Calculated properties

| formula | symmetry | case | method | remark | result |
|---|---|---|---|---|---|
| bilayer of BiTeI (Te-Bi-I from the bottom) in AbC CbA stacking | - | sites lettered from the bottom, anions in capitals | optB86b-vdW | not checked against measurements | electrostatic potential step Δφ across the slab (vacuum above minus below) -718.0 mV |
| 2H-molybdenum diselenide | - | interstitial nickel | DD-RSH-CAM | this charge state isn't settled | nearest-neighbour Ni–Se distance, charge state -1 2.55 Å |
| the gas-phase ligand exchange SiH2Br2 + AlH3 → SiH3Br + AlH2Br | - | - | CCSD(T)//ωB97X-D3(BJ) | not checked against measurements | enthalpy of reaction at 298 K -76.7 kJ/mol |
| α-alumina | - | complex formed by aluminum-site gallium and interstitial hydrogen, charge 0, spin 1/2, about C3 symmetry, nucleus: H with 1 Ga at 1.86 Å, 1 Al at 1.96 Å and 6 O at 2.02 to 2.07 Å, part of the defect and with the most spin | HSE06 | this charge is never the stable one | smallest-magnitude principal value of the ¹H hyperfine tensor 1374 MHz; median-magnitude eigenvalue of A(¹H) 1374 MHz; ¹H principal hyperfine coupling constant (largest in magnitude) 1398 MHz |
| N2O adsorbate on Ir(111) with a preadsorbed Me-amd density of 2.5 nm⁻² | - | 1.61 nm² cell, Me-amd: N,N'-dimethylacetamidinate | RPBE//rev-vdW-DF2 | the same calculation in rev-vdW-DF2 missed its lab check on clean surfaces; the clean surface's cell may differ in width | ΔE_ads relative to the clean surface (positive = weaker adsorption) -0.31 eV |
| Ga2O3 in the amorphous phase | - | nearest metal to an H on metal at an O vacancy holding two H (charge 0) | HSE06 on r2SCAN geometries | such values missed their lab check; a learned potential made the glass | absolute ⁷¹Ga C_Q (mean of 16 sites where that metal is Ga) 22.3 MHz; lowest absolute value of e²qQ/h (C_Q) for ⁷¹Ga among 16 such sites occupied by gallium 4.6 MHz; ⁷¹Ga QCC magnitude (C_Q), max. of 16 sites where the metal is Ga 41.2 MHz; 1σ spread of the ⁷¹Ga NQCC (C_Q, absolute value) across 16 Ga-occupied sites 10.6 MHz; mean abs. C_Q(⁷¹Ga), 7 GaO_3H_1 sites 22.6 MHz; mean abs. C_Q(⁷¹Ga), 7 GaO_4H_1 sites 24.2 MHz |
| the aqueous cleavage of the Si-O bond of Si(OH)F2-OSiH3 (a cluster model of SiO2) by acid hydrolysis with H3O⁺ | - | 4 further explicit waters, etchant at 1 mol/L, associative path | ωB97M-V/SMD//B3LYP-D4 | this method missed its lab check; probably too high, as the hydronium must stay beside the bond | E_el(INT3, adduct) − E_el(separated reactants) -16.2 kJ/mol; ΔE_elec of TS4 (Si–O cleavage) vs. separated reactants -5.7 kJ/mol; ΔE_el(separated reactants → product complex) -23.2 kJ/mol |
| P on Si's site near the interface of HfO2/SiO2 on Si(001) | - | 2.1 Å into the Si from interface 1, the upper (001) face of Si against SiO2 | r2SCAN | one site in one model; includes a wider rearrangement of the stack; the same calculation in HSE06 missed its lab check | Fermi energy relative to the Si VBM at which charge states +1 and 0 are equally stable 0.43 eV |
| interstitial Cu near the interface of amorphous Al2O3 on amorphous InGa3Zn2O8 | - | 1.0 Å into the amorphous InGa3Zn2O8 from interface 2, bonded to 4 O at charge +3, bonded to 2 O at charge +1 | HSE06 | one site in one model; includes a wider rearrangement of the stack; the defect moves or rebonds away from this site; not converged with the cell's size | effective Hubbard correlation energy U of the defect at charge +2 2.21 eV |
| HfS2-supported PtSSe layer (S-Pt-Se upward) in AbC AcB registry | - | sites lettered from the bottom, anions in capitals, strained to a common lattice | rev-vdW-DF2 | not checked against measurements | VBM relative to the vacuum level above -5.583 eV; CBM vs. vacuum (top surface) -4.715 eV |
| rhombohedral lanthanum aluminate | - | lanthanum-site strontium, in the growth that favours it most, with chemical potentials relative to the elements of -4.93 eV for Sr and -7.76 eV for La | r2SCAN with HSE06 band edges + a polaron self-interaction correction | not checked against measurements | E_f(q = 0, E_F = E_VBM) 1.13 eV |
| an isolated pair of neutral Lu atoms | - | lowest electronic state found | scalar-relativistic r2SCAN | - | HOMO eigenvalue at an interatomic distance of 0.4 Å -2.96 eV; HOMO eigenvalue at an interatomic distance of 0.45 Å -2.56 eV; HOMO eigenvalue at an interatomic distance of 0.5 Å -4.93 eV; HOMO eigenvalue at an interatomic distance of 0.6 Å -5.98 eV; HOMO eigenvalue at an interatomic distance of 0.7 Å -5.03 eV; HOMO eigenvalue at an interatomic distance of 0.8 Å -4.59 eV |
| OH-terminated α-cristobalite SiO2(101) with 4.9 single Si-OH groups per nm² | - | band of the Si-O stretch of OH bonded to Si and Zn (one mode per cell) at the reacting site after the step Zn-O-H* + Hf(NMe2)4 → Zn-O-Hf(NMe2)3* + HNMe2 (earlier: ZnMe2 binds at O-H and loses Me as CH4, then H2O replaces the grafted group's Me with OH, releasing CH4), 1.6 nm² cell | r2SCAN+rVV10 | the product may have lower forms | bond length averaged over the stretching bonds 1.665 Å; interatomic force constant along the bond axis, from the Cartesian Hessian 20.7 eV/Å² |
| a 6-atom Al cluster on bare CoSi2(111), ending in a Si-Co-Si trilayer | - | unreacted with the surface | r2SCAN+rVV10 | this method missed its lab check; a larger cell may hold a lower, longer shape | ΔE(upright or heaped − flat-lying) 0.87 eV |
| reactant complex (RC) for the ligand-exchange reaction Si(OCH3)4 + AlCl3 → SiCl(OCH3)3 + Al(CH3O)Cl2 in the gas phase | - | singlet | PW6B95-D3(BJ)//ωB97X-D3(BJ) | not checked against measurements | ΔH(298 K) relative to separated reactants -137.5 kJ/mol |
| amorphous indium gallium zinc oxide with an atomic ratio of In:Ga:Zn = 1:2:1 | - | O atom (bonded to 3 Ga; 2.43 Å from the defect) at interstitial H (charge +1; as a hydroxyl; nearest metals Ga at 2.5 Å, In at 2.7 Å, In at 3.0 Å, Zn at 3.0 Å and Ga at 3.1 Å) | r2SCAN | not checked against measurements; a learned potential made the glass; without the cell's charged background, about 0.2 eV higher per unit of positive charge; with the core hole its sign may differ | initial-state chemical shift of the O 1s binding energy from its mean in the defect-free film 0.28 eV; O 1s binding energy shift without final-state effects, relative to the same atom in the absence of the defect 0.19 eV |
| wurtzite gallium nitride | P63mc | complex formed by gallium-site iron and a vacancy on the nitrogen sublattice, in its lowest form at each charge | HSE06 | not checked against measurements | P_min (q = -1, E_F at VBM), lowest principal value of the elastic dipole tensor P_ij (P > 0 for expansion) -11.8 eV; second-largest principal value of the elastic dipole tensor P_ij at q = -1 with the Fermi level at the valence band edge (positive sign for expansion) -2.6 eV; maximum principal elastic dipole, charge -1, E_F − E_VBM = 0 (positive for expansion) -2.6 eV |
| InAlP2(P-4m2):Te_P 6.25%, 1.4×10²¹ cm⁻³ | - | ordered alloy, periodic array of neutral dopants, at the undoped r2SCAN lattice, no spin-orbit coupling | HSE06 on r2SCAN geometries | this method missed its lab check | optical effective mass for the same electron doping modeled by a rigid Fermi-level shift in the undoped host 0.438 m₀; ħω_p (unscreened, undoped host in the RBA, equal electron density) 2.07 eV |
| amorphous indium gallium zinc oxide with an atomic ratio of In:Ga:Zn = 1:4:1 | - | O atom (bonded to 1 In, 1 Ga and 2 Zn at 1.81 to 2.27 Å), defect-free, quenched sample 4 | r2SCAN with semicore states | such values missed their lab check; a learned potential made the glass | ¹⁷O quadrupole coupling constant (C_Q) 3.84 MHz |
| Ru/o-Hf0.5Zr0.5O2/Ru stack in short circuit ((111)-oriented Pca2_1 film, (0001)-oriented metal) | - | 6 cation planes thick, ordered alloy, hcp Ru strained to fit the film, abrupt single-domain model, polarization counted from cubic fluorite, with Mo in place of all the outermost cations and 1 O added for each outermost cation at its top interface, polarized away from the top interface | TASK on r2SCAN+rVV10 geometries | not checked against measurements | internal electric field along the film normal (positive along the polarization) -3.3 MV/cm |
| amorphous InGaZnO4 with 6.9 OH per nm² | - | band of the Al-Cl stretch of Cl bonded to Al (one mode per cell) at the reacting site before the step O-AlCl2* + H2O → O-AlCl(OH)* + HCl (earlier: AlCl3 monomer binds at O-H and loses Cl as HCl), 1.2 nm² cell | rev-vdW-DF2 | such values missed their lab check in r2SCAN+rVV10; one small patch, and a learned potential made the glass | harmonic frequency 519 cm^-1 |
| substitutional Mn on the Si site at the coherent C54 TiSi2(001)/O-terminated α-quartz SiO2(0001) interface | - | substituting for Si 1.3 Å from the interface plane, one solute atom per 0.59 nm², matched at 1:1 surface cells, rotated by 0.1°, SiO2 strained by -2.9% and -3.4%, with a the shortest axis and c the longest | r2SCAN | not checked against measurements; an idealized interface, with no sites tried inside the SiO2 | E_seg relative to a substitutional site in bulk TiSi2 (negative if bound) -1.19 eV |
| bare Ru(0001) | - | band of the symmetric C-H stretch of CH3 bonded to N (3 modes per cell) at the reacting site after the step Ta(NMe2)5 → Ta(NMe2)4* + NMe2*, 1.0 nm² cell | r2SCAN+rVV10 | such values missed their lab check in r2SCAN+rVV10; the product may have lower forms | ω_harm (intensity-weighted mean) 2913 cm^-1; Morse-estimated fundamental ν_01 2780 cm^-1; harmonic frequency with H replaced by D 2097 cm^-1 |
| chlorinated rutile TiO2(110), with 2.6 terminal Cl and 2.6 bridging Cl per nm² | - | surface Ti atom (bonded to 5 O, and to F of the adsorbate; 2.2 Å below the adsorbate-free surface's top heavy atom) beside reacted F2 (split into 2 × F (on Ti)), coverage 0.87 per nm² | PBEsol ΔSCF on r2SCAN+rVV10 geometries | its lab check passed, but had no case like this; its calibration, in a metal, may not carry over; other products may be lower; less sure, as electrons probably drifted into a level that the hole pulls down; less sure for a transition metal in a compound | Ti 2p3/2 BE (vs. E_vac of the adsorbate-free surface, one-point calibration to experiment) 464.23 eV |
| the reaction CH3OH* → CH2OH* + H* on Rh(211) precovered with 1.7 (Cp) per nm² | - | 1.78 nm² cell | harmonic transition-state theory on RPBE//rev-vdW-DF2 | the search may have missed a lower arrangement of the layer; any barrier to entering the layer is left out | log10 of the reactive sticking probability at 300 °C, assuming no blocking by the layer -9.6 |
| 4H-SiC(0001), with one OH on each top Si atom | - | ordered monolayer of the silanetriol C6H8O3Si (O-H* + R-Si(OH)3 → O-Si(OH)2R* + H2O, R = phenyl) | rev-vdW-DF2 | not checked against measurements; on the hexagonally stacked one of this polytype's two terraces; the silanes aren't cross-linked; a small difference, which magnifies errors | ΔE per added molecule (3.49 → 4.07 molecules/nm², ΔE < 0 favorable) 1.2 eV; ΔE per added molecule (4.07 → 4.88 molecules/nm², ΔE < 0 favorable) 3.4 eV |
| monoclinic hafnium oxide | P21/c | complex formed by hafnium-site yttrium and a vacancy on the oxygen sublattice, charge +1, on the O site with 3 Hf at 2.04 to 2.14 Å, atom: O with 2 Hf at 1.99 to 2.09 Å and 1 Y at 2.24 Å, 2.2 Å from the defect | HSE06 ΔSCF on r2SCAN geometries | such values missed their lab check | O 1s binding energy shift with respect to the corresponding site in the pristine bulk 0.19 eV; O 1s core-level binding energy shift relative to the average over O sites in the perfect crystal -0.07 eV |
| reaction Ni(dmap)2* → Ni(CH3N(CH3)CHCH(CH3)O)(dmap)* + H* on Ni/Si-terminated NiSi(111) precovered with 2.6 H per nm² | - | 1.54 nm² cell, dmap: 1-dimethylamino-2-propoxide | r2SCAN+rVV10//rev-vdW-DF2 | the same calculation in rev-vdW-DF2 missed its lab check on clean surfaces' barriers; the clean surface was searched harder than the layer; further bonds break past the saddle | coverage-induced shift of the transition-state energy from its clean-surface value, both relative to the gas phase 0.75 eV |
| an O vacancy holding one H in amorphous In-Sn-Zn oxide (In:Sn:Zn = 4:1:1) | - | - | HISS | a learned potential made the glass; not checked against measurements | reaction energy per H for filling the vacancy with H from H2(g), standard deviation over sites (q = 0 empty, q = +1 filled, E_F at CBM) 0.35 eV; reaction energy per H for filling the vacancy with H from H2(g), standard deviation over sites (q = +2 empty, q = +1 filled, E_F at CBM) 0.51 eV |
| Li-Ti co-doped wurtzite GaN with 4.17% Li and 8.33% Ti on the cation sites | - | stress-free, one quasi-random Ga42Ti4Li2N48 cell, lowest unconstrained path found for polarization reversal in 48 formula units | r2SCAN+rVV10 | - | volume per cation at the transition state 23.30 Å3; c/a at the transition state 1.641; calculated electronic band gap (at the transition state) 2.1 eV |
| isolated Zn adatom on Cl-terminated Si(100)-(2×1) (one Cl per dimer atom) | - | - | r2SCAN+rVV10 | this method missed its lab check on metal adatoms | adsorption energy referenced to the isolated gas-phase atom (negative if bound) -0.427 eV |
| w-aluminum nitride | - | complex formed by aluminum-site hafnium and a native nitrogen interstitial, in its lowest form at each charge | DD-r2SCAN | not checked against measurements | relaxation volume in charge state +1 with the Fermi level at the valence band maximum 17.5 Å3; V_rel (q = +1, E_F = CBM) 24.5 Å3; dΔE_f/dε for (001) in-plane biaxial strain (positive in tension), q = +1, ε_F = 0 at the VBM -390 meV/%; lowest slope of formation energy vs. tensile strain among defect orientations, uniaxial stress along [100], charge +1, Fermi level at the valence band maximum -180 meV/%; formation energy change per unit tensile strain under [100] uniaxial stress, highest value over orientations, q = +1, E_F at the valence band maximum -70 meV/% |